With r2SCAN+rVV10 shifted to the HSE06 gap, we obtain for C₇H₇Cl₅Ru (P-1) a refractive index at 589 nm (at 45° from b) of 1.83, a refractive index at 589 nm (at 42° from a) of 1.88 and a refractive index at 589 nm (at 53° from a) of 1.96.
With r2SCAN meta-GGA, we obtain for Cd6 O8 Sn1 (Fm-3m) a calculated least direct gap with spin-orbit coupling of 0.55 eV.
Calculations on Se5 Sn1 Sr2 Te1 (Cmc2₁) with r2SCAN+rVV10 yield a nearest neighbours (Sn–Se) of 2.57 Å, a nearest neighbours (Te–Se) of 2.57 Å and a nearest neighbours (Sr–Se) of 3.20 Å.
With r2SCAN+U shifted to the HSE06 gap, we obtain for Mg2 O3 V1 (Immm) an onset of direct absorption at 1 per μm of 4.52 eV, a calculated onset above band gap of 1.26 eV, an onset of direct absorption at 10 per μm of 4.94 eV, a direct absorption at 589 nm of 0.00 per μm and an efficiency of an ideal solar cell 0.5 μm thick by direct absorption of 0.1 %.
With r2SCAN+U, we obtain for Cr1 O12 P3 Ti1 Zn1 (R3c) a quadrupole coupling size (Cr) of 2.51 MHz, a highest NQR line (Cr) of 1.26 MHz, a field gradient Vzz (Ti) of 0.39 ×10²¹ V/m², a field gradient's asymmetry (Ti) of 0.00, a quadrupole coupling size (Ti) of 2.31 MHz and a highest NQR line (Ti) of 0.495 MHz.
Calculations on B2 Co1 Ta1 (Pnma) with r2SCAN meta-GGA yield a colour CIELAB (L*) of 75, a colour CIELAB (a*) of 2, a colour CIELAB (b*) of 3 and a colour CIELAB (C*) of 4.
Calculations on Co2 Cu1 La3 O9 (P-3c1) with HSE06 hybrid DFT yield a calculated least direct gap of 1.41 eV.
With r2SCAN meta-GGA, we obtain for Ge2 La1 Sn1 (P4/mmm) a colour CIELAB (L*) of 87, a colour CIELAB (a*) of 1, a colour CIELAB (b*) of 3 and a colour CIELAB (C*) of 3.
With HSE06 hybrid DFT, we obtain for Bi2CdRhO6 (R3) a calculated band gap of 0.1 eV.
With r2SCAN+rVV10, we obtain for HgSb2S4 (C2/m) an electron mass (along b) of 0.31 m_e, an electron mass (normal to the ab plane) of 0.34 m_e and an electron mass (along a) of 0.74 m_e.
Calculations on Ir2 Ta3 V3 (Pmm2) with r2SCAN meta-GGA yield a reflectance (450 nm) of 63 %, a reflectance (550 nm) of 66 %, a reflectance (633 nm) of 66 % and a reflectance (650 nm) of 66 %.
With r2SCAN meta-GGA, we obtain for Al3 Ga4 (P6₃/m) a field gradient Vzz (Al) of 0.83 ×10²¹ V/m², a field gradient's asymmetry (Al) of 0.34, a quadrupole coupling size (Al) of 2.93 MHz and a highest NQR line (Al) of 0.859 MHz.
Calculations on RbLu(SeO3)2 (P63mc) with r2SCAN meta-GGA yield an electrons per atom (filled shells, Rb 4p) of 6.0, a band centre from the valence band top (filled shells, Rb 4p) of -8.80 eV, an electrons per atom (filled shells, Lu 5d) of 1.3, a band centre from the valence band top (filled shells, Lu 5d) of -3.33 eV, an electrons per atom (filled shells, Lu 4f) of 14 and a band centre from the valence band top (filled shells, Lu 4f) of -1.90 eV.
Calculations on Bi1 K5 O5 (C2/c) with r2SCAN meta-GGA yield a distance to the next valence band of 0.00 eV.
Calculations on Ag1 In1 Mg2 Te4 (I-42m) with r2SCAN+rVV10 shifted to the HSE06 gap yield a calculated onset above band gap of 0.02 eV, an onset of direct absorption at 10 per μm of 2.69 eV, a direct absorption at 589 nm of 1.6 per μm and an efficiency of an ideal solar cell 0.5 μm thick by direct absorption of 20.5 %.
Calculations on CsNaMoO4·2H2O (P212121) with r2SCAN meta-GGA yield an electrons per atom (filled shells, Cs 5p) of 6.0, a band centre from the valence band top (filled shells, Cs 5p) of -5.52 eV, an electrons per atom (filled shells, Mo 4d) of 3.5, a band centre from the valence band top (filled shells, Mo 4d) of -2.83 eV, an electrons per atom (filled shells, O 2p) of 4.9 and a band centre from the valence band top (filled shells, O 2p) of -1.65 eV.
With r2SCAN meta-GGA, we obtain for La2YAl (P4mm) a resistivity times mean free path along worst axis of 79.9 ×10⁻¹⁶ Ω m².
Calculations on As1 Ba6 I3 S2 (C2/m) with r2SCAN+rVV10 yield a field gradient Vzz (As) of 2.15 ×10²¹ V/m², a field gradient's asymmetry (As) of 0.06, a quadrupole coupling size (As) of 16.2 MHz, a highest NQR line (As) of 8.09 MHz, a field gradient Vzz (S) of 0.73 ×10²¹ V/m² and a field gradient's asymmetry (S) of 0.02.
With r2SCAN meta-GGA, we obtain for Au1 C2 Ge1 Sc4 (P-6m2) a shear modulus of 56.8 GPa, a Young's modulus of 145 GPa, a Poisson ratio of 0.28, a density of 5.89 g/cm³, a hydrostatic bulk modulus of 110 GPa and a universal anisotropy index of 0.08.
Calculations on the 99Ru Mössbauer spectrum of Fe1 O4 Ru1 (I4₁md) with r2SCAN meta-GGA yield an isomer shift against Ru metal (Ru) of 0.02 mm/s, a quadrupole coupling (Ru) of -0.27 mm/s, a field gradient Vzz (Ru) of -3.43 ×10²¹ V/m² and a field gradient's asymmetry (Ru) of 0.29.
With r2SCAN meta-GGA, we obtain for Li4 Mn1 Se8 U3 (R-3m) a nearest neighbours (Mn–Se) of 2.80 Å, a nearest neighbours (Li–Se) of 2.82 Å and a nearest neighbours (U–Se) of 2.89 Å.
Calculations on In1 La14 Zn1 (P4/mmm) with r2SCAN meta-GGA yield an elastic constant (C11) of 54.4 GPa, an elastic constant (C12) of 3.2 GPa, an elastic constant (C13) of 20.8 GPa, an elastic constant (C33) of 47.4 GPa, an elastic constant (C44) of 23.6 GPa and an elastic constant (C66) of 12.0 GPa.
With r2SCAN meta-GGA, we obtain for Cd1 O6 Sr2 Tc1 (P-1) a field gradient Vzz (Sr) of -3.84 ×10²¹ V/m², a field gradient's asymmetry (Sr) of 0.21, a quadrupole coupling size (Sr) of 28.4 MHz, a highest NQR line (Sr) of 4.71 MHz, a field gradient Vzz (Cd) of 3.70 ×10²¹ V/m² and a field gradient's asymmetry (Cd) of 0.88.
With r2SCAN meta-GGA, we obtain for Au1 Ba2 Ge4 Pd3 (P-4m2) a width of hyperbolic range of 0.00 eV and a mean interband ε2 from 800 to 2500 nm of 35.